First-principles data

Ti2SnPb3O9 (Cm, #8), +0.5% uniaxial strain along [010] / LDA (remark: doubtful: the cell may not be fully relaxed) / lattice parameter along the a axis: 9.781 Å / cell parameter along the c axis: 6.834 Å / calculated density: 8.724 g/cc / mean nearest-neighbour distance: 2.014 Å / minimum distance from O to its nearest neighbors: 1.806 Å / maximum distance from O to its first-shell neighbors: 2.088 Å
GdLaCu4Sn4 (P4mm) / PBE+U / lattice parameter along the a axis: 4.466 Å / cell parameter along the c axis: 10.76 Å
Ti2La3N3O4 (I-4m2, #119), -1% uniaxial strain along [001] / PBEsol / lattice parameter along the a axis: 3.916 Å / cell parameter along the c axis: 20.32 Å / calculated density: 6.589 g/cc / mean nearest-neighbour distance: 2.123 Å / minimum distance from N to its nearest neighbors: 1.908 Å / maximum distance from N to its first-shell neighbors: 1.962 Å
GaAgY2 (P4/mmm, #123), at 3 GPa / PBEsol / lattice parameter along the a axis: 3.443 Å / cell parameter along the c axis: 7.293 Å / calculated density: 6.826 g/cc / mean nearest-neighbour distance: 3.033 Å / minimum distance from Ag to its nearest neighbors: 3.060 Å / maximum distance from Ag to its first-shell neighbors: 3.060 Å
GaAuSeTe (R3m, #160), -0.5% biaxial strain in the (0001) plane / PBEsol / lattice parameter along the a axis: 4.274 Å / cell parameter along the c axis: 20.46 Å / calculated density: 7.285 g/cc / mean nearest-neighbour distance: 2.495 Å / minimum distance from Te to its nearest neighbors: 2.718 Å / out-of-plane strain normal to (0001): 0.348 %
FeCo (P-6m2, #187), +2% uniaxial strain along [0001] / PBE (remark: doubtful) / lattice parameter along the a axis: 2.453 Å / cell parameter along the c axis: 4.009 Å / calculated density: 9.120 g/cc / mean nearest-neighbour distance: 2.453 Å / minimum distance from Fe to its nearest neighbors: 2.453 Å / maximum distance from Fe to its first-shell neighbors: 2.454 Å; vs lab value: unstrained FeCo (wairauite, Pm-3m): density = 8.2 g/cm³
SnMg6S4Te3 (Immm, #71), -0.5% biaxial strain in the (001) plane / PBEsol / lattice parameter along the a axis: 3.868 Å / b lattice parameter: 5.714 Å / cell parameter along the c axis: 27.75 Å / calculated density: 4.199 g/cc / mean nearest-neighbour distance: 2.653 Å / minimum distance from Mg to its nearest neighbors: 2.552 Å
SnGeSi2O8 (Pm, #6), +1% biaxial strain in the (001) plane / PBEsol / lattice parameter along the a axis: 4.406 Å / b lattice parameter: 2.899 Å / cell parameter along the c axis: 8.800 Å / calculated density: 5.548 g/cc / mean nearest-neighbour distance: 1.837 Å / minimum distance from O to its nearest neighbors: 1.777 Å